Simulation summary

formula; method; result
MoH2Cp adsorbed on Mo(111); rev-vdW-DF2; "shortest bond from adsorbate Mo to surface Mo 2.74 Å; d_min(H–Mo), adsorbate H to surface Mo 1.99 Å; longest Mo-C bond length in the adsorbate 2.34 Å; length of the longest C-C bond within the adsorbed species 1.43 Å; intra-adsorbate Mo–H bond length 1.92 Å"
adsorbed Mo(NH)Br on β-phase Mo₂N(001) with a mixed Mo–N termination; rev-vdW-DF2; "shortest bond from adsorbate Mo to surface Mo 2.66 Å; d_min(Br–Mo), adsorbate Br to surface Mo 2.70 Å; d_min(N–Mo), adsorbate N to surface Mo 2.05 Å; intra-adsorbate Mo–Br bond length 2.52 Å; intra-adsorbate Mo–N bond length 1.86 Å; intra-adsorbate N–H bond length 1.02 Å"